Simulation summary

HSE06 predicts that an O vacancy with added 2 F near the interface of SiO2 on Si(001) (model 2) (located in Si, interface 1 at a distance of 0.8 Å) (remark: one site in one model; shallow levels aren't counted) has a stable charge across the gap of Si of 0.00 e. r2SCAN predicts that Si on Hf's site near the interface of HfO2/SiO2 on Si(001) (0.1 Å into a-SiO₂ from interface 3, where SiO₂ meets HfO₂ (second interface), site with 7 bonds to O) (remark: one site in one model; shallow levels aren't counted; includes a wider rearrangement of the stack) has a stable charge across the gap of Si of 0.00 e.